First-principles data

clean 4H-SiC(112̄0) surface, Cl atom (in BCl2; bonded to B) of reacted BCl3 (split into BCl2 (on C and Si) and Cl (on Si)), coverage 0.93 per nm²
functional: r²SCAN+rVV10
remark: other products may be lower
bond length Cl-B: 1.75 Å
height above the adsorbate-free surface's top heavy atom: 2.2 Å

H-terminated Si₀.₅Ge₀.₅(100)-(2×1) (one H per dimer atom), Cl atom (in BCl2; bonded to B; one of 2 alike) of the adsorbed product of the step Si-H* + BCl3 → Si-BCl2* + HCl, coverage 0.82 per nm²
functional: r²SCAN+rVV10
remark: one random arrangement of the alloy; the product may have lower forms
bond length Cl-B: 1.75 Å
height above the adsorbate-free surface's top heavy atom: 3.0 Å